First-principles data

## Mn3Si [Pm-3m], on the lattice of Ni3Si
PET-OMat-S (machine-learned potential) results
incompressibility: 295 GPa

## SbIn2Bi3 [P-6m2]
GGA-PBE results
average volume per atom: 32.4 Å³/atom